formula & system & theory & remark & areal density of contacts between aluminum in the film and platinum in the electrode [per nm²] & smallest interatomic separation between film-side Al and electrode-side Pt [angstrom] & mean interfacial bond length between film Al and electrode Pt [angstrom] \\
\hline
short-circuited Pt(111)/wurtzite Al0.67Sc0.33N(0001)/Pt(111) capacitor & 8 cation planes thick, ordered alloy with zigzag chains of the rarer cation, fcc Pt strained to fit the film, abrupt single-domain model, at the interface that the polarization points away from & r2SCAN+rVV10 & not checked against measurements & 21.7 & 3.01 & 3.05 \\